* Ruddlesden-Popper Sr₂TiO₄ supercell (4 f.u.) in which Pb replaces 2 of the Sr atoms, most stable configuration found, cell and ions fully relaxed, P-1 symmetry: r²SCAN+rVV10 (remark: not checked against measurements) effective coordination number (ECoN) of Pb 5.7, maximum atomic displacement of Pb relative to its ideal position 0.20 Å, mean bond distance around Ti 1.953 Å, minimum Ti bond distance d_min 1.867 Å, effective coordination number (ECoN) of Ti 5.8, maximum atomic displacement of Ti relative to its ideal position 0.08 Å
* polar orthorhombic (Pca21) Hf0.5Zr0.5O2 with Pb on 9.38% of the cation sites and compensating vacancies on 4.69% of the O sites, stress-free, one quasi-random Zr15Hf14Pb3O61 cell: r²SCAN+rVV10 Pb effective coordination number 5.6, mean bond length around Pb 2.426 Å, Hf effective coordination number 6.4, mean bond length around Hf 2.115 Å, Zr effective coordination number 6.4, mean bond length around Zr 2.138 Å
* tetragonal (P42/nmc) HfO2 with Pb on 3.12% of the cation sites and compensating vacancies on 1.56% of the O sites, stress-free, one quasi-random Hf31PbO63 cell: r²SCAN+rVV10 (remark: the tetragonal cell is distorted, and is tetragonal only on average) Pb effective coordination number 6.3, mean bond length around Pb 2.456 Å, Hf effective coordination number 6.7, mean bond length around Hf 2.134 Å, O effective coordination number 3.4, mean bond length around O 2.138 Å
* lead-doped ZrO₂ in the polar Pca2_1 phase, Pb on 3.12% of cation sites with compensating V_O on 1.56% of O sites, cell and ions relaxed to zero stress, single Zr₃₁PbO₆₃ SQS cell: r²SCAN+rVV10 Pb effective coordination number 5.9, mean bond length around Pb 2.425 Å, Zr effective coordination number 6.6, mean bond length around Zr 2.143 Å, O effective coordination number 3.4, mean bond length around O 2.145 Å
* monoclinic (P21/c) ZrO2 with Pb on 9.38% of the cation sites and compensating vacancies on 4.69% of the O sites, stress-free, one quasi-random Zr29Pb3O61 cell: r²SCAN+rVV10 Pb effective coordination number 5.2, mean bond length around Pb 2.397 Å, Zr effective coordination number 6.4, mean bond length around Zr 2.133 Å, O effective coordination number 3.3, mean bond length around O 2.140 Å